Simulation summary

## α-cristobalite SiO2(101) with 4.9 single silanols per nm², band of the bend of OH bonded to Si (mixed with the Si-O stretch of OH bonded to Si; motion of the slab's own bonds; the higher in wavenumber of 2 such; 3 modes per cell) at the reacting site before the step O-SiMe3* + Si2Cl6 → O-Si(SiCl3)Cl2* + SiMe3Cl (earlier: SiMe3(NMe2) binds at O-H and loses NMe2 as HNMe2; SiCl3 = trichlorosilyl), 1.6 nm² cell
rev-vdW-DF2 results
remark: such values missed their lab check in r2SCAN+rVV10
ω$_{harm}$ (intensity-weighted mean): 973 cm⁻¹

## calcium and titanium co-doped GaN, hexagonal BN-like polymorph with planarity enforced, 8.33% and 8.33% of cation sites respectively, in-plane cell vectors of the wurtzite phase's (0001) plane scaled by -2% biaxial strain, one special quasi-random Ga$_{40}$Ca$_4$Ti$_4$N$_{48}$ cell
DFT (r2SCAN) results
remark: not checked against measurements
unit-cell edge length a: 3.181 Å
unit-cell parameter c: 5.366 Å

## wurtzite AlN (space group P63mc), Ca on Al's site next to Ca on Al's site, in its lowest form at each charge
hybrid DFT (HSE06) results
remark: the spin is unsure; not checked against measurements
relaxation volume (charge state +1, electron reservoir at the VBM): 24.2 Å³
relaxation volume for q = +1, E$_F$ at the CBM: 31.2 Å³
formation energy shift per percent of tensile biaxial (001) strain, q = +1, at E$_F$ = E$_V$: -483 meV/%
strain derivative of the defect formation energy for uniaxial stress along [100] (tensile strain positive), charge state +1, E$_F$ at the VBM, minimum over defect orientations: -181 meV/%
upper limit over orientations of the formation energy vs. tensile strain slope, uniaxial stress along [100], charge +1, Fermi energy at the valence band edge: -157 meV/%

## adsorbed cyclic C(CH$_2$CH$_3$)CH$_2$CH$_2$CH$_2$CH$_2$ on the CoSi$_2$(110) surface exposing both Co and Si
RPBE//rev-vdW-DF2 results
remark: the same calculation in rev-vdW-DF2 missed its lab check
E$_f$ (vs. CH$_4$(g), H$_2$(g)): 6.96 eV

## a rearranged form of fluorinated hexagonal La2O3(0001), with F, after adsorbing 3.3 HF per nm², 1.20 nm² cell
r²SCAN+rVV10 results
remark: a rebuilt layer, which a real surface needn't reach
total number of ruptured back bonds in the cell: 15

## amorphous indium gallium zinc oxide with an atomic ratio of In:Ga:Zn = 3:2:1, O atom (bonded to 2 In and 1 Ga; 3.67 Å from the defect) at an O vacancy (charge 0; the missing O was bonded to 2 In and 1 Ga; nearest metals In at 1.5 Å, In at 1.8 Å, Ga at 2.2 Å, In at 3.6 Å and Ga at 3.7 Å)
DFT (r2SCAN) results
remark: not checked against measurements; a learned potential made the glass; the structure isn't a minimum in HSE06; with the core hole its sign may differ
O 1s XPS binding energy shift (initial-state approximation) referenced to the mean of all O sites in the defect-free film: -0.70 eV
O 1s binding energy shift in the initial-state approximation, relative to the same atom without the defect: 0.22 eV

## MgZnSe$_2$ (space group #115), Cr substituting for Zn (Cr$_{\mathrm{Zn}}$), alloy with an ordered atomic arrangement
DD-RSH-CAM results
remark: less sure for a partly filled d or f shell; this method missed its lab check
(1+/0) level relative to the valence band maximum: 0.65 eV
(1+/0) level's depth below the conduction band minimum: 3.10 eV
(0/1-) level relative to the valence band maximum: 3.28 eV
(0/1-) level's depth below the conduction band minimum: 0.47 eV

## Si$_3$N$_4$/GaN system (polar GaN orientations), N atom (bonded to 2 Si at 1.72 Å and 1 Ga at 1.90 Å; 2.8 Å from the defect's centre; 1.2 Å into the amorphous Si3N4 from the interface at the Ga face (0001) of GaN) at an N dangling bond (backed by two Si and one Ga) (charge 0; spin moment 1 μB; 1.3 Å into the amorphous Si3N4 from the interface at the Ga face (0001) of GaN) in a stack
r²SCAN ΔSCF on HSE06 geometries results
remark: atoms' shifts narrowly missed their lab check; one small model of the interface; the mean of any spin-split line; the carrier is trapped on other atoms nearby; includes this model's interface dipole
N 1s core-level shift relative to the mean binding energy inside defect-free GaN: -0.49 eV